First-principles data

RPBE//r2SCAN+rVV10 run on (101) surface of α-cristobalite SiO₂ with 4.9 chlorine atoms per square nanometer, etch step (*O)2SiCl2 + HCl(g) + H2O(g) → (*O)SiCl3 + *OH + H2O(g) (HCl breaking the Si-O back bond, with H2O as the proton's relay; once the site has reacted with 1 HCl), computational cell spanning 1.63 nm² in the surface plane (remark: not checked against measurements; a better way to the gas may need less) finished: E_des of the gaseous product = 0.07 eV
RPBE//r2SCAN+rVV10 run on F/H-terminated GaN(101̄0) (one F per surface Ga, one H per surface N), etch step *GaF + *NH + HF(g) + HF(g) → *GaF-F + *NH-H + HF(g) (HF splitting its H-F bond over GaF and NH, with a second HF as the proton's relay), computational cell spanning 0.99 nm² in the surface plane (remark: not checked against measurements; a better way to the gas may need less) finished: E_des of the gaseous product = 0.10 eV
RPBE//r2SCAN+rVV10 run on hydroxylated hexagonal La2O3(0001), with 10.0 OH per nm², etch step *La + *OH + HF(g) → *La-F + H2O(g) (HF turning OH into H2O), 1.20 nm² cell (remark: not checked against measurements; a better way to the gas may need less; the surface has many forms, and lower ones may exist; the surface is metastable, as it has a lower form) finished: E_des of the gaseous product = 0.09 eV
rev-vdW-DF2//r2SCAN+rVV10 run on a-Si₃N₄ (NH₂ areal density = 4.3 nm⁻², NH areal density = 4.3 nm⁻²), etch step (*N)2SiF2 + HF(g) + HF(g) → (*N)SiF3 + *NH + HF(g) (HF breaking the Si-N back bond, with a second HF as the proton's relay; once the site has reacted with 1 HF), 1.16 nm² slab cell, reaction at the Si with starting bonds of 1.59 and 1.61 Å to F and 1.73 and 1.75 Å to N, of which the 1.73 Å one is cleaved (remark: not checked against measurements; a better way to the gas may need less; its edge-sharing tetrahedra may be unusually reactive; one patch of a glass that a learned potential made; one site of one small amorphous model; the surface is metastable, as it has a lower form) finished: E_des of the gaseous product = 0.75 eV
r2SCAN+rVV10 run on amorphous Al2O3 with 7.2 F per nm², etch step *AlF2 + *O + HF(g) + HF(g) → *AlF2-F + *O-H + HF(g) (HF splitting its H-F bond over AlF2 and O, with a second HF as the proton's relay), at a site with one Al that starts bonded to F at 1.65, F at 1.72, O at 1.79 and O at 1.82 Å, 1.11 nm² cell (remark: not checked against measurements; a better way to the gas may need less; one patch of a glass that a learned potential made; one site of one small amorphous model; the surface is metastable, as it has a lower form) finished: E_des of the gaseous product = 0.83 eV
rev-vdW-DF2//r2SCAN+rVV10 run on clean m-WO₃(001), etch step *W + *OH + HBr(g) → *W-Br + H2O(g) (HBr turning OH into H2O; once the site has reacted with 1 HBr), simulation cell with a 1.08 nm² cross-section parallel to the surface (remark: not checked against measurements; a better way to the gas may need less) finished: E_des(product) = 1.02 eV
RPBE//r2SCAN+rVV10 run on clean wurtzite ZnO(101̄0) surface, etch step *OH + *OH → *O + H2O(g) (H2O forming from OH and a neighbouring OH; once the site has reacted with 2 HF), computational cell spanning 1.34 nm² in the surface plane (remark: not checked against measurements; a better way to the gas may need less; includes a rearrangement after desorption) finished: E_des of the gaseous product = 1.33 eV
rev-vdW-DF2//r2SCAN+rVV10 run on W(110) with 0.9 Cl per nm² on its terrace, etch step *WCl2 + *Cl → WCl3(g) (the W is an adatom, and takes Cl from the terrace), 1.13 nm² cell (remark: not checked against measurements; its electronic state is in doubt; the open-shell product is less sure) finished: E_des(product) = 5.75 eV
HSE06-D3(BJ)//r2SCAN+rVV10 run on hydroxylated monoclinic ZrO₂(1̄11), with 4.5 bridging OH per nm², reaction O-Ti(NMe2)3* + H2O → O-Ti(NMe2)2(OH)* + HNMe2 (co-reactant's ligand exchange; following O-H* + Ti(NMe2)4 → O-Ti(NMe2)3* + HNMe2; the grafted Ti is bonded to two O of the surface), calculated in a cell of 1.33 square nanometers (remark: not checked against measurements; includes a rearrangement after desorption) finished: ΔE_des (gaseous product) = -0.23 eV